Calculated properties

compound  space group  system  theory  result
Ga2Co4FeMn  R3m  +3.6% biaxial strain in (11-20), no Poisson relaxation  DFT (PBEsol)  mean NN distance 2.458 Å; shortest Ga–neighbor distance in the first coordination shell 2.446 Å; maximum distance from Ga to its first-shell neighbors 2.998 Å
InSbS3  P3m1  fixed InSbSe3 cell  r2SCAN+D3(BJ)  mean NN distance 2.672 Å; first-shell ⟨d⟩ at the S site 2.757 Å